At the r²SCAN+rVV10 level, Ru on Cd's site in wurtzite CdSe (P63mc) shows a minimum Ru–Se interatomic distance in charge state +1 of 2.41 Å and a displacement of Ru from the lattice site in charge state +1 of 0.10 Å. According to HSE06 hybrid DFT, Ru_As in As2Se3 (C2/m, #12) (Wyckoff letter i, multiplicity 4, bonded to 6 Se, mean bond length 2.68 Å) (remark: this charge state isn't settled) has a minimum Ru–Se interatomic distance in charge state -1 of 2.46 Å, a displacement of Ru from the lattice site in charge state -1 of 0.22 Å, a minimum Ru–Se interatomic distance in charge state -3 of 2.45 Å and a displacement of Ru from the lattice site in charge state -3 of 0.29 Å.